[r2SCAN+rVV10] film of Na(110) on FeB-structured ZrSi(210): W_sep = 0.99 J/m2, work of adhesion (capped at twice the metal surface energy) = 0.53 J/m2, wetting angle θ = 0 deg, equilibrium interface separation deq = 2.41 angstrom
[r2SCAN+rVV10] tetragonal MgF2(100) covered by orthorhombic NiSi(001) (remark: this method failed a lab check: work of separation): W_sep = 0.54 J/m2